DFT results

With PBEsol on HSE06 geometries, we obtain for a N-for-O substitution complexed with a Fe-for-Ga substitution in β-gallium oxide (charge +1, spin 5/2, on the Ga site with 6 O at a mean 2.00 Å and the O site with 3 Ga at a mean 1.87 Å, about Cs symmetry, nucleus: Ga with 4 O at 1.83 to 1.86 Å, 3.34 Å from the atom with the most spin, mean of 2 alike) (remark: the isotropic part lacks core polarization) an isotropic hf interaction constant a of ⁶⁹Ga of 11.0 MHz and a ⁶⁹Ga anisotropic hyperfine parameter b (A∥ = a + 2b) of 0.97 MHz.

With HSE06, we obtain for Ga on the As site complexed with a C-for-As substitution in gallium arsenide (charge 0, spin 1/2, about Cs symmetry, nucleus: Ga with 3 As at 2.41 to 2.48 Å and 1 Ga at 2.52 Å, 2.52 Å from the atom with the most spin, mean of 2 alike) (remark: probably depends on the cell's size; the isotropic part lacks core polarization) an isotropic hf interaction constant a of ⁶⁹Ga of 163 MHz and a ⁶⁹Ga anisotropic hyperfine parameter b (A∥ = a + 2b) of 44.6 MHz.

Calculations on Ca on Ga's site next to Mg on Ga's site in wurtzite GaN [P63mc] (charge -1, spin 1/2, about Cs symmetry, nucleus: Ga with 4 N at 1.94 to 1.95 Å, 3.35 Å from the atom with the most spin) with HSE06 (remark: the isotropic part lacks core polarization) yield an isotropic hf interaction constant a of ⁶⁹Ga of -8.88 MHz and a ⁶⁹Ga anisotropic hyperfine parameter b (A∥ = a + 2b) of 0.52 MHz.